Task: estimate the r2SCAN+rVV10 result for a-Si₁₉.₂P₈.₈Al₄.₆O₆₇.₄ (remark: a learned potential made the glass).
Answer: Cahill-Pohl lower limit to the thermal conductivity at 300 K 1.0 W m-1 K-1, high-temperature k_min from the Cahill model 1.2 W m-1 K-1, longitudinal speed of sound 5.57 km/s and shear wave speed 3.36 km/s

Task: estimate the r2SCAN+rVV10 result for a-BC (atomic ratio B:C = 34:66, 2.006 g/cc) (remark: a learned potential made the glass).
Answer: Cahill-Pohl lower limit to the thermal conductivity at 300 K 1.7 W m-1 K-1, high-temperature k_min from the Cahill model 3.0 W m-1 K-1, longitudinal speed of sound 11.5 km/s and shear wave speed 6.49 km/s